Task: estimate the LDA result for monoclinic Ag2Au6Ga2Sb (space group No. 8) (remark: doubtful).
Answer: energy of mixing from Au8Ga2Sb and Ag8Ga2Sb in the C2/m structure -20.66 meV/atom